Computed values

r²SCAN gives a Na substitutional on Mg in Mg2AgAlS4 [I-42m] (1 of 10 replaced) a net spin magnetization integrated over the cell of 1 μ_B and a maximum site-projected spin moment of 0.065 μ_B.
GGA-PBEsol predicts that wurtzite cadmium telluride (10-10) [P63mc] (11.9 Å thick film) has a surface energy of 0.2 J/m2.
r2SCAN+D3(BJ)-ATM gives the (001) surface of LaIrGe [P213] (9.7 Å film) a theoretical energy gap of 0.0 eV. When bulk LaIrGe (tI12 (LaPtSi), I41md) is measured, the band gap is 0 eV (a metal, no gap).
HSE gives CaMgTaN3 [P21/m] a theoretical largest E_g near the Fermi energy of 1.876 eV and a theoretical occupied-unoccupied gap of 1.876 eV.
r²SCAN gives TaNbC2 (101) [I41/amd] (8.0 Å thick film) a surface energy of 2.4 J/m2.
HISS predicts that a neutral native Si interstitial in RhSi2 [Cmce] (48 atoms/cell) has a D(E) averaged from about 0.4 eV below to about 0.4 eV above E_F of 0.195 states/eV per atom.
DFT-LDA predicts that the (101) surface of Sc5Ni4Zn [P4/mmm] (12.4 Å film) has a theoretical energy gap of 0.0 eV.
r2SCAN+rVV10 predicts that Hf3Rh3Ni2B [P-62m] has a D(E) averaged from about 0.4 eV below to about 0.4 eV above E_F of 0.406 states/eV per atom.
HSE gives a neutral Ru vacancy (14-fold site) in Ru2CoNi2Al3 [R3m] (32-atom cell, from the pure elements) (remark: doubtful: it includes the strain energy of another functional's geometry) a formation energy of 1.0 eV.
SCAN predicts that CuAgB2F10 [P4] has a D(E) averaged from about 0.4 eV below to about 0.4 eV above E_F of 0.070 states/eV per atom, a spin polarization near E_F of -40.15 % and a maximum site-projected spin moment of 0.833 μ_B.
MS-B86bl gives Sc4B7C [P6/mmm] (distant pair) a D(E) averaged from about 0.4 eV below to about 0.4 eV above E_F of 0.272 states/eV per atom and a pair binding energy (negative = bound) of -0.083 eV.
HSE predicts that the (010) surface of SrMgAu [Pnma] (6.7 Å film) (remark: doubtful: it includes the strain energy of another functional's geometry) has a surface energy of 0.7 J/m2.